Computed values

At the r2SCAN meta-GGA level, fcc Rh bicrystal with an asymmetric 52.2° Σ75 boundary (3 -4 0)∥(2 -11 10) and interstitial O at the boundary (164 sites prescreened with a machine-learned potential, this one at rank 3 from the most stable, 0.92 solute atoms per square nanometre) shows a shortest O-Rh distance of 2.00 Å, a Bader charge of the O solute of -0.87 e and a Voronoi volume of the O solute of 11.1 Å³.